Computed values

HfO2 (Pbcn, SG 60) with antimony at 18.8% of cation sites, charge neutrality being kept by oxygen vacancies at 4.69% of oxygen sites, stress-free, one quasi-random Hf26Sb6O61 cell; r²SCAN+rVV10 (remark: not checked against measurements); energy relative to the polar Pca21 phase: 39.0 meV per formula unit
P42/nmc ZrO2 containing 6.25 cation% Sn and non-compensating O vacancies on 3.12% of the O sublattice, stress-free, one quasi-random Zr30Sn2O62 cell; LDA (remark: the same calculation in r2SCAN+rVV10 missed its lab check); energy relative to the polar Pca21 phase: -8.0 meV per formula unit
tetragonal (P42/nmc) HfO2 with Er on 12.5% of the cation sites and compensating vacancies on 3.12% of the O sites, stress-free, one quasi-random Hf28Er4O62 cell; r2SCAN (remark: the same calculation in r2SCAN+rVV10 missed its lab check; the tetragonal cell is distorted, and is tetragonal only on average); energy relative to the polar Pca21 phase: -0.8 meV per formula unit
Ti-doped t-ZrO2 (P42/nmc, 9.38% Ti on cation sites), stress-free, one quasi-random Zr29Ti3O64 cell; LDA (remark: the same calculation in r2SCAN+rVV10 missed its lab check); energy relative to the polar Pca21 phase: 0.4 meV per formula unit
Ca-doped m-Hf0.5Zr0.5O2 (space group P21/c), 3.12 cat.% Ca, with 1.56% compensating and 1.56% uncompensated vacancies on the O sites, stress-free, one quasi-random Zr16Hf15CaO62 cell; HSE06 on r²SCAN+rVV10 geometries (remark: not checked against measurements); energy relative to the polar Pca21 phase: -51.7 meV per formula unit
orthorhombic Pbcn Hf0.25Zr0.75O2, stress-free, one quasi-random Zr24Hf8O64 cell; PBEsol (remark: not checked against measurements); energy relative to the polar Pca21 phase: 96.2 meV per formula unit
In-Ta co-doped Pbcn Hf0.5Zr0.5O2 (3.12 cat.% In, 3.12 cat.% Ta), stress-free, one quasi-random Hf15Zr15InTaO64 cell; r2SCAN (remark: not checked against measurements); energy relative to the polar Pca21 phase: 33.6 meV per formula unit
Pbca ZrO2 doped with 3.12% Ge on the cation sublattice plus 1.56% uncompensated vacancies on the O sublattice, stress-free, one quasi-random Zr31GeO63 cell; r²SCAN+rVV10 (remark: not checked against measurements); energy relative to the polar Pca21 phase: -6.6 meV per formula unit
(Lu, Nb) co-doped monoclinic HfO2 (P21/c) with 12.5% Lu and 12.5% Nb on the cation sites, stress-free, one quasi-random Hf24Lu4Nb4O64 cell; r²SCAN+rVV10 (remark: not checked against measurements); energy relative to the polar Pca21 phase: -30.3 meV per formula unit
tetragonal HfO2 in P42/nmc with Ta at 12.5% of the cation sites and cation vacancies at 3.12% of the cation sites for charge neutrality, stress-free, one quasi-random Hf27Ta4O64 cell; r2SCAN (remark: the same calculation in r2SCAN+rVV10 missed its lab check; the tetragonal cell is distorted, and is tetragonal only on average); energy relative to the polar Pca21 phase: 44.9 meV per formula unit
antipolar orthorhombic (Pbca) ZrO2 with Al on 12.5% of the cation sites and F on 6.25% of the anion sites, stress-free, one quasi-random Zr28Al4O60F4 cell; PBEsol (remark: not checked against measurements; the polar phase is strongly distorted; a more distorted form of the stress-free polar phase is lower); energy relative to the polar Pca21 phase: 6.2 meV per formula unit
antipolar ZrO2 (orthorhombic, Pbca, No. 61) with cation-site occupancies of 6.25% Al and 3.12% Ge and a compensating O-site vacancy fraction of 1.56%, stress-free, one quasi-random Zr29Al2GeO63 cell; HSE06 on r²SCAN+rVV10 geometries (remark: not checked against measurements; the polar phase is strongly distorted); energy relative to the polar Pca21 phase: 31.3 meV per formula unit
monoclinic (P21/c) HfO2 with Sr on 6.25% of the cation sites and compensating vacancies on 3.12% of the O sites, stress-free, one quasi-random Hf30Sr2O62 cell; PBEsol (remark: not checked against measurements); energy relative to the polar Pca21 phase: -22.5 meV per formula unit
tetragonal P42/nmc ZrO2 with Y and Mo substituting 12.5% and 6.25% of the cations, respectively, stress-free, one quasi-random Zr26Y4Mo2O64 cell; LDA (remark: the same calculation in r2SCAN+rVV10 missed its lab check); energy relative to the polar Pca21 phase: -41.0 meV per formula unit
antipolar orthorhombic (Pbca) ZrO2 with Sc on 3.12% of the cation sites and F on 1.56% of the anion sites, stress-free, one quasi-random Zr31ScO63F cell; r2SCAN (remark: not checked against measurements); energy relative to the polar Pca21 phase: -9.1 meV per formula unit
Nd-substituted m-phase ZrO2 (P21/c) with a Nd cation fraction of 6.25% and a compensating O-vacancy fraction of 1.56%, stress-free, one quasi-random Zr30Nd2O63 cell; r2SCAN (remark: not checked against measurements); energy relative to the polar Pca21 phase: -28.4 meV per formula unit
antipolar Hf0.5Zr0.5O2 (orthorhombic, Pbca, No. 61) with cation-site occupancies of 6.25% Gd and 3.12% Si and a compensating O-site vacancy fraction of 1.56%, stress-free, one quasi-random Zr15Hf14Gd2SiO63 cell; LDA (remark: not checked against measurements); energy relative to the polar Pca21 phase: -6.8 meV per formula unit
tetragonal (P42/nmc) ZrO2 with Ba on 3.12% of the cation sites and compensating vacancies on 1.56% of the O sites, stress-free, one quasi-random Zr31BaO63 cell; HSE06 on r²SCAN+rVV10 geometries (remark: the same calculation in r2SCAN+rVV10 missed its lab check); energy relative to the polar Pca21 phase: 29.1 meV per formula unit
antipolar Hf0.5Zr0.5O2 (orthorhombic, Pbca, No. 61) with cation-site occupancies of 6.25% La and 6.25% Y and a compensating O-site vacancy fraction of 3.12%, stress-free, one quasi-random Hf14Zr14La2Y2O62 cell; r²SCAN+rVV10 (remark: not checked against measurements); energy relative to the polar Pca21 phase: -2.9 meV per formula unit
nonpolar Pbcn phase of HfO2 with 12.5% of the cations replaced by Al, 6.25% by Ge and 3.12% of the O atoms removed for charge neutrality, stress-free, one quasi-random Hf26Al4Ge2O62 cell; r2SCAN (remark: not checked against measurements; the polar phase is strongly distorted); energy relative to the polar Pca21 phase: -26.2 meV per formula unit
t-ZrO2:Dy (P42/nmc) with 18.8% Dy on the cation sublattice and 4.69% charge-compensating V_O on the O sublattice, stress-free, one quasi-random Zr26Dy6O61 cell; PBEsol (remark: the same calculation in r2SCAN+rVV10 missed its lab check; the polar phase is strongly distorted; a more distorted form of the stress-free polar phase is lower; nearer to cubic than to tetragonal); energy relative to the polar Pca21 phase: -68.9 meV per formula unit
t-HfO2:Dy (P42/nmc) with 6.25% Dy on the cation sublattice and 1.56% charge-compensating V_O on the O sublattice, stress-free, one quasi-random Hf30Dy2O63 cell; LDA (remark: the same calculation in r2SCAN+rVV10 missed its lab check); energy relative to the polar Pca21 phase: 25.5 meV per formula unit
P42/nmc-phase HfO2 with 75% Zr on the cation sublattice, dopants filling neighbouring cation planes one by one, the planes normal to the b axis of the polar phase, stress-free, Zr24Hf8O64 cell; r2SCAN (remark: the same calculation in r2SCAN+rVV10 missed its lab check); energy relative to the polar Pca21 phase: 43.4 meV per formula unit
Lu-substituted m-phase Hf0.5Zr0.5O2 (P21/c) with a Lu cation fraction of 12.5% and a compensating O-vacancy fraction of 3.12%, stress-free, one quasi-random Hf14Zr14Lu4O62 cell; HSE06 on r²SCAN+rVV10 geometries (remark: not checked against measurements); energy relative to the polar Pca21 phase: -48.5 meV per formula unit